| Compound | Symmetry | Theory | Result |
|---|---|---|---|
| ScSbN | Pmma, orthorhombic | r²SCAN+rVV10 | energy of formation -1.46 eV/atom |
| AlZrMoS5 | R-3m, rhombohedral | r²SCAN+rVV10 | net moment 0.01 μB/atom |